Calculated properties

## Ag5 Cu1 Sn2 (#6)
r2SCAN results
lattice constant a: 5.098 Å
b-axis length: 4.746 Å
cell parameter along the c axis: 5.980 Å
D_calc: 9.643 g/cm3
mean NN distance: 2.881 Å
lattice parameter β (conventional cell): 90.13 °